When Sr2TlInBr5Cl (P1) is calculated with r2SCAN, the cell length a is 8.023 angstrom, the unit-cell parameter b is 8.062 angstrom, the unit cell dimension c is 8.133 angstrom, the ρ is 4.035 g/cc and the mean NN distance is 3.033 angstrom.
When α-PbO2-type GeO$_{2}$ is calculated with HSE06, the cell length a is 4.307 angstrom, the unit-cell parameter b is 5.316 angstrom, the unit cell dimension c is 4.761 angstrom, the ρ is 6.375 g/cc, the mean NN distance is 1.864 angstrom and the shortest Ge–neighbor distance in the first coordination shell is 1.864 angstrom. In the lab, GeO2 (tetragonal, P42/mnm) shows a density of 6.24 g/cm³.
We ran r2SCAN+D3(BJ) on triclinic PtPdSe$_{4}$ (P$\bar{1}$) and found that its cell length a is 3.745 angstrom, its unit-cell parameter b is 6.238 angstrom, its unit cell dimension c is 6.239 angstrom, its ρ is 8.459 g/cc, its mean NN distance is 2.512 angstrom and its average distance d$_{avg}$ from Pd to the 6 nearest atoms is 2.526 angstrom.
When C15 TaV2 (Fd-3m) (-0.8% biaxial strain in the (111) plane) is calculated with r2SCAN, the cell length a is 7.092 angstrom, the ρ is 10.54 g/cc, the mean NN distance is 2.640 angstrom, the shortest Ta–neighbor distance in the first coordination shell is 2.922 angstrom, the longest Ta bond length in the first coordination shell is 3.110 angstrom and the strain perpendicular to the (111) plane is 1.214 %. As measured, unstrained TaV2 (MgCu2 type, Fd-3m) has a = 7.16 Å (neutron diffraction).
When monoclinic GaAgTe$_{4}$ (P2/m) (at 1 GPa) is calculated with r2SCAN, the cell length a is 5.402 angstrom, the unit-cell parameter b is 4.138 angstrom, the unit cell dimension c is 7.384 angstrom, the ρ is 6.925 g/cc, the mean NN distance is 2.785 angstrom and the mean distance between the gallium site and the 6 closest atoms is 2.850 angstrom.
When orthorhombic Cu$_{2}$ZnSiS$_{2}$Se$_{2}$ (Fmm2) is calculated with r2SCAN, the cell length a is 7.535 angstrom, the unit-cell parameter b is 7.653 angstrom, the unit cell dimension c is 10.79 angstrom, the ρ is 4.725 g/cc and the mean NN distance is 2.252 angstrom.
When hexagonal SrIr$_{3}$Ga$_{2}$ (P6/mmm) is calculated with PBEsol, the cell length a is 5.554 angstrom, the unit cell dimension c is 3.916 angstrom, the ρ is 12.76 g/cc and the mean NN distance is 2.643 angstrom.
When monoclinic BaP$_{3}$ (C2/m) is calculated with r2SCAN, the cell length a is 11.75 angstrom, the unit-cell parameter b is 7.693 angstrom, the unit cell dimension c is 4.779 angstrom, the ρ is 3.831 g/cc, the mean NN distance is 2.443 angstrom and the interaxial angle β in the conventional cell is 112.4 deg.
We ran r2SCAN on monoclinic MgYCuAs$_{2}$ (Cm) and found that its cell length a is 7.194 angstrom, its unit-cell parameter b is 4.156 angstrom, its unit cell dimension c is 6.878 angstrom, its ρ is 5.275 g/cc, its mean NN distance is 2.601 angstrom and its average distance d$_{avg}$ from As to the 7 nearest atoms is 2.729 angstrom.
We ran r2SCAN on cubic ScCo$_{4}$Zn (F$\bar{4}$3m) (+1.5% uniaxial strain along [111]) and found that its cell length a is 6.772 angstrom, its ρ is 7.402 g/cc, its mean NN distance is 2.520 angstrom, its shortest Zn–neighbor distance in the first coordination shell is 2.794 angstrom, its longest Zn bond length in the first coordination shell is 2.953 angstrom and its average transverse strain is -0.505 %.
When Fr2AsOCl4F (I4mm) is calculated with HSE06 (remark: doubtful), the cell length a is 7.172 angstrom.
We ran r2SCAN on trigonal NaCaLaF$_{6}$ (P3) (-1% biaxial strain in the (0001) plane) and found that its cell length a is 5.995 angstrom, its unit cell dimension c is 3.789 angstrom, its ρ is 4.449 g/cc, its mean NN distance is 2.315 angstrom, its shortest Na–neighbor distance in the first coordination shell is 2.287 angstrom and its longest Na bond length in the first coordination shell is 2.322 angstrom.
We ran r2SCAN+rVV10 on α-MoTe$_{2}$ and found that its cell length a is 3.542 angstrom, its unit cell dimension c is 14.18 angstrom, its ρ is 7.568 g/cc, its mean NN distance is 2.721 angstrom and its average distance d$_{avg}$ from Mo to the 6 nearest atoms is 2.721 angstrom. Experiment gives it a = 3.517 Å (trigonal prismatic coordination) and a density of 7.78 g/cm³ (hexagonal, powder, theoretical density from lattice constants).
When orthorhombic La$_{2}$AlCd (Cmmm) is calculated with r2SCAN, the cell length a is 5.379 angstrom, the unit-cell parameter b is 5.381 angstrom, the unit cell dimension c is 8.016 angstrom, the ρ is 5.971 g/cc, the mean NN distance is 3.324 angstrom and the average distance d$_{avg}$ from Cd to the 14 nearest atoms is 3.613 angstrom.
We ran r2SCAN on cubic SrAlO$_{3}$ (Pm$\bar{3}$m) and found that its cell length a is 3.797 angstrom, its ρ is 4.931 g/cc, its mean NN distance is 2.056 angstrom, its shortest Al–neighbor distance in the first coordination shell is 1.899 angstrom and its longest Al bond length in the first coordination shell is 1.899 angstrom.
When monoclinic Ca$_{2}$CoPt$_{3}$ (C2/m) is calculated with PBEsol, the cell length a is 8.816 angstrom, the unit-cell parameter b is 5.409 angstrom, the unit cell dimension c is 5.160 angstrom, the ρ is 11.55 g/cc, the mean NN distance is 2.722 angstrom and the interaxial angle β in the conventional cell is 122.2 deg.
When Z phase (TaCrN) is calculated with r2SCAN, the cell length a is 2.993 angstrom, the unit cell dimension c is 7.383 angstrom, the ρ is 12.40 g/cc, the mean NN distance is 2.100 angstrom and the average Cr nearest-neighbor distance is 2.077 angstrom.
We ran PBEsol on tetragonal Fe$_{5}$Al$_{4}$Si (P4/mmm) (-1.5% biaxial strain in the (110) plane) and found that its cell length a is 2.805 angstrom, its unit cell dimension c is 13.96 angstrom, its ρ is 6.281 g/cc, its mean NN distance is 2.393 angstrom, its shortest Fe–neighbor distance in the first coordination shell is 2.342 angstrom and its longest Fe bond length in the first coordination shell is 2.865 angstrom.
When trigonal YGa$_{3}$Al$_{2}$ (P$\bar{3}$m1) is calculated with r2SCAN, the cell length a is 4.520 angstrom, the unit cell dimension c is 6.262 angstrom, the ρ is 5.276 g/cc and the mean NN distance is 2.743 angstrom.
We ran PBEsol on triclinic AgMnInTe$_{3}$ (P1) and found that its cell length a is 4.475 angstrom, its unit-cell parameter b is 6.316 angstrom, its unit cell dimension c is 7.727 angstrom, its ρ is 5.788 g/cc and its mean NN distance is 2.686 angstrom.
We ran HSE06 on orthorhombic Ba$_{2}$MgO$_{3}$ (Immm) (remark: doubtful: two programs disagree under PBEsol) and found that its cell length a is 3.465 angstrom, its unit-cell parameter b is 5.216 angstrom and its mean distance between the magnesium site and the 6 closest atoms is 2.371 angstrom.
We ran r2SCAN on tetragonal In$_{4}$SbPBi$_{2}$ (I$\bar{4}$) (+3% biaxial strain in the (001) plane) and found that its cell length a is 6.693 angstrom, its unit cell dimension c is 12.47 angstrom, its ρ is 6.125 g/cc, its mean NN distance is 2.728 angstrom, its shortest Sb–neighbor distance in the first coordination shell is 2.854 angstrom and its longest Sb bond length in the first coordination shell is 2.854 angstrom.
When orthorhombic BaSbP (Cmmm) (at 4.5 GPa) is calculated with r2SCAN, the cell length a is 4.060 angstrom, the unit-cell parameter b is 19.02 angstrom, the unit cell dimension c is 4.373 angstrom, the ρ is 5.706 g/cc, the mean NN distance is 2.851 angstrom and the mean distance between the phosphorus site and the 2 closest atoms is 2.303 angstrom.
We ran r2SCAN+rVV10 on trigonal TiSn$_{2}$SSe$_{5}$ (P3m1) and found that its cell length a is 3.717 angstrom, its unit cell dimension c is 18.40 angstrom, its ρ is 5.373 g/cc and its mean NN distance is 2.631 angstrom.
We ran r2SCAN on monoclinic Nb$_{3}$W$_{2}$Mo (P2/m) and found that its cell length a is 2.798 angstrom, its unit-cell parameter b is 4.555 angstrom, its unit cell dimension c is 7.893 angstrom, its ρ is 12.25 g/cc, its mean NN distance is 2.721 angstrom and its interaxial angle β in the conventional cell is 90.19 deg.
We ran PBEsol on triclinic Ag$_{2}$AlAsS$_{4}$ (P1) (+0.8% biaxial strain in the (001) plane) and found that its cell length a is 5.065 angstrom, its unit-cell parameter b is 6.012 angstrom, its unit cell dimension c is 6.412 angstrom, its ρ is 4.396 g/cc, its mean NN distance is 2.325 angstrom and its shortest S–neighbor distance in the first coordination shell is 2.201 angstrom.
We ran r2SCAN on cubic CsRbV$_{2}$N$_{4}$ (F$\bar{4}$3m) and found that its cell length a is 8.277 angstrom, its ρ is 4.407 g/cc and its mean NN distance is 2.201 angstrom.
We ran PBEsol on BaO2 (Cmcm) (remark: doubtful) and found that its cell length a is 5.994 angstrom.
When SrSc2O4 (Fd-3m) is calculated with r2SCAN, the cell length a is 9.256 angstrom, the ρ is 4.046 g/cc and the mean NN distance is 2.170 angstrom. Experimentally, SrSc2O4 (Pnma) has a density of 4.59 g/cm³.
We ran r2SCAN on tetragonal Sc$_{2}$TaNbGe$_{2}$ (P$\bar{4}$m2) and found that its cell length a is 3.918 angstrom, its unit cell dimension c is 7.403 angstrom, its ρ is 7.440 g/cc and its mean NN distance is 2.795 angstrom.
When monoclinic HfTeSe$_{4}$ (C2/m) is calculated with r2SCAN+D3(BJ), the cell length a is 13.99 angstrom, the unit-cell parameter b is 3.831 angstrom, the unit cell dimension c is 6.793 angstrom, the ρ is 6.452 g/cc, the mean NN distance is 2.701 angstrom and the average distance d$_{avg}$ from Se to the 3 nearest atoms is 2.734 angstrom.
We ran r2SCAN+D3(BJ) on hexagonal SnSTe (P6$_{3}$mc) (+2% uniaxial strain along [1-100]) and found that its cell length a is 3.947 angstrom, its unit cell dimension c is 12.32 angstrom, its ρ is 5.643 g/cc, its mean NN distance is 2.725 angstrom, its shortest Te–neighbor distance in the first coordination shell is 2.888 angstrom and its longest Te bond length in the first coordination shell is 2.889 angstrom.